{"compound": "Ir(CH2CHCH2)(CO)2* dissociation into Ir(CO)2* and CH2CHCH2* on Ir(111)", "method": "optB88-vdW//rev-vdW-DF2", "remark": "the same calculation in rev-vdW-DF2 missed its lab check", "intrinsic activation energy of the surface step, from the adsorbed reactant [eV]": 0.81}
{"compound": "CH2CHO* → CHCHO* + H* on Mo(321)", "method": "r²SCAN+rVV10//rev-vdW-DF2", "remark": "the same calculation in rev-vdW-DF2 missed its lab check", "intrinsic activation energy of the surface step, from the adsorbed reactant [eV]": 0.52}
{"compound": "the reaction SiIOC(CH3)(CHC(CH3)(O))* → acac* + SiI* on Si-terminated PtSi(011) (axes b < a < c)", "system": "acac: acetylacetonate", "method": "rev-vdW-DF2", "remark": "this method missed its lab check; a much lower path may exist", "intrinsic activation energy of the surface step, from the adsorbed reactant [eV]": 1.58}
{"compound": "NH3* → NH2* + H* on Ru(10-15)", "method": "optB88-vdW//rev-vdW-DF2", "remark": "the same calculation in rev-vdW-DF2 missed its lab check", "intrinsic activation energy of the surface step, from the adsorbed reactant [eV]": 0.89, "transition-state energy relative to the gas-phase reactant [eV]": -0.45}
{"compound": "CH2NH_ads → CH2N_ads + H_ads on silicon-terminated NbSi2(10-12)", "method": "optB88-vdW//rev-vdW-DF2", "remark": "the same calculation in rev-vdW-DF2 missed its lab check; the surface itself rearranges", "intrinsic activation energy of the surface step, from the adsorbed reactant [eV]": 0.85, "transition-state energy relative to the gas-phase reactant [eV]": -1.02}
{"compound": "Al(CH3)2* dissociation into Al(CH3)* and CH3* on Rh(211)", "method": "RPBE//rev-vdW-DF2", "intrinsic activation energy of the surface step, from the adsorbed reactant [eV]": 0.02}
{"compound": "the reaction CH3CH2CH2* → CH3CHCH2* + H* on Ni(111)", "method": "RPBE//rev-vdW-DF2", "intrinsic activation energy of the surface step, from the adsorbed reactant [eV]": 0.27}
{"compound": "Mo(NH2)Cl3* → MoCl3* + NH2* on the Mo/N-terminated β-Mo2N(001) surface", "method": "RPBE//rev-vdW-DF2", "intrinsic activation energy of the surface step, from the adsorbed reactant [eV]": 1.17}
{"compound": "reaction HiPr-amd* → iPr-amd* + H* on Al/Co-terminated CoAl(110)", "system": "HiPr-amd: N,N'-diisopropylacetamidine, iPr-amd: N,N'-diisopropylacetamidinate", "method": "optB88-vdW//rev-vdW-DF2", "remark": "the same calculation in rev-vdW-DF2 missed its lab check; the program warned about an electronic state", "intrinsic activation energy of the surface step, from the adsorbed reactant [eV]": 0.69}
{"compound": "reaction Rh(acac)2* → Rh(CH3C(O)CC(CH3)O)(acac)* + H* on Al/Rh-terminated RhAl(110)", "system": "acac: acetylacetonate", "method": "RPBE//rev-vdW-DF2", "remark": "the barrier may be far too high, as the path may not begin at the reactant's lowest pose", "intrinsic activation energy of the surface step, from the adsorbed reactant [eV]": 0.32}
{"compound": "the reaction Al(CH3)Cl* → AlCl* + CH3* on Al-terminated θ-CuAl2(001)", "method": "rev-vdW-DF2", "remark": "this method missed its lab check", "intrinsic activation energy of the surface step, from the adsorbed reactant [eV]": 0.65}
{"compound": "CH2OH* → CHOH* + H* on W(110)", "method": "rev-vdW-DF2", "remark": "this method missed its lab check", "intrinsic activation energy of the surface step, from the adsorbed reactant [eV]": 0.50}
{"compound": "elementary step SiH2N(CH3)2* + * → N(CH3)2* + SiH2* on tetragonal MoSi2(112) with Si termination", "method": "rev-vdW-DF2", "remark": "this method missed its lab check", "intrinsic activation energy of the surface step, from the adsorbed reactant [eV]": 0.43}
{"compound": "reaction Ti(CH3)(Cp)* → Ti(CH3)* + (Cp)* on Si-terminated C49-TiSi2(021) (axes a < c < b)", "method": "rev-vdW-DF2", "remark": "this method missed its lab check; a much lower path may exist; DFT didn't follow the whole path", "intrinsic activation energy of the surface step, from the adsorbed reactant [eV]": 1.66}
{"compound": "CH3C(N)CH2O* → CH3C(N)CHO* + H* on Cu(111)", "method": "optB88-vdW//rev-vdW-DF2", "remark": "the same calculation in rev-vdW-DF2 missed its lab check", "intrinsic activation energy of the surface step, from the adsorbed reactant [eV]": 1.01}
{"compound": "the reaction CHOH* → COH* + H* on N-terminated ε-TaN(10-11)", "method": "rev-vdW-DF2", "remark": "this method missed its lab check", "intrinsic activation energy of the surface step, from the adsorbed reactant [eV]": 0.71}